Calculated properties

At the scalar-relativistic r²SCAN level, an isolated Ge⁰–Pb⁰ atom pair (pair energy minus the sum of the isolated-atom energies, lowest state found) (remark: not checked against measurements) shows an interaction energy at a separation of 0.35 Å of 9061.8 eV, an interaction energy at a separation of 0.4 Å of 6253.1 eV, an interaction energy at a separation of 0.45 Å of 4425.1 eV, an interaction energy at a separation of 0.5 Å of 3159.3 eV, an interaction energy at a separation of 0.6 Å of 1675.7 eV and an interaction energy at a separation of 0.7 Å of 959.4 eV.
According to PBEsol, (10-10) cleavage of Co (P6_3/mmc, no. 194) (cleaved between atomic layers spaced 1.42 Å apart) has a largest local moment μ_max for a cleavage gap opened by 0.15 Å without relaxation of 1.66 μ_B, a largest local moment μ_max for a cleavage gap opened by 0.3 Å without relaxation of 1.69 μ_B, a largest local moment μ_max for a cleavage gap opened by 0.45 Å without relaxation of 1.72 μ_B, a largest local moment μ_max for a cleavage gap opened by 0.52 Å without relaxation of 1.74 μ_B, a largest local moment μ_max for a cleavage gap opened by 0.6 Å without relaxation of 1.75 μ_B and a largest local moment μ_max for a cleavage gap opened by 0.8 Å without relaxation of 1.78 μ_B.
At the HSE06 + transition-state theory with r²SCAN prefactors level, amorphous indium gallium zinc oxide (In:Ga:Zn = 1:3:2 in atomic ratio) with interstitial hydrogen (mean value over samples) (remark: a learned potential made the glass; the activation energy is too high, to judge by measurements) shows a trap-limited defect diffusivity at 100 °C as log10(D in cm²/s), EF at the CBM, trapping in charge state -1 of -19.0, a trap-limited defect diffusivity at 200 °C as log10(D in cm²/s), EF at the CBM, trapping in charge state -1 of -15.2, a trap-limited defect diffusivity at 300 °C as log10(D in cm²/s), EF at the CBM, trapping in charge state -1 of -12.8 and a trap-limited defect diffusivity at 400 °C as log10(D in cm²/s), EF at the CBM, trapping in charge state -1 of -11.1.
According to transition-state theory on ωB97M(2)//PBE0-D3(BJ), the gas-phase reaction AlH2(OtBu) → AlH2(OH) + Me2C=CH2 (remark: not checked against measurements) has a log10 of the first-order rate coefficient at the high-pressure limit, in s⁻¹, at 200 °C of -14.0, a log10 of the first-order rate coefficient at the high-pressure limit, in s⁻¹, at 300 °C of -9.1 and a log10 of the first-order rate coefficient at the high-pressure limit, in s⁻¹, at 400 °C of -5.6.
According to r²SCAN-D4//ωB97X-D3(BJ), MoCl5 → MoCl4 + Cl (gas phase) (remark: not checked against measurements) has a D_0 of 2.08 eV.
According to r2SCAN, β-Ga2O3 (C2/m) with Br on 2.78% of the O sites (1.6×10²¹ cm⁻³) (periodic array of neutral dopants, site beside 3 Ga (1 of them tetrahedral), at the undoped r2SCAN lattice, no spin-orbit coupling) (remark: not checked against measurements; forms that distort the whole host were lower) has a Fermi level position with respect to the conduction band edge (EF − Ec) of 1.360 eV.
According to ωB97M-V//r²SCAN+rVV10, trisilylamine adsorbed on amorphous Al2O3 with 7.2 OH per nm² (coverage 0.90 × 10¹⁴ cm⁻², molecular state) (remark: not checked against measurements; one small patch, and a learned potential made the glass; the surface is metastable, as it has a lower form) has an E_ads (negative for stable adsorption) of -0.92 eV.
According to optB88-vdW//rev-vdW-DF2, PH adsorbed on Ir(111) (remark: the same calculation in rev-vdW-DF2 missed its lab check) has an E_f (vs. PH3(g), H2(g)) of -2.16 eV.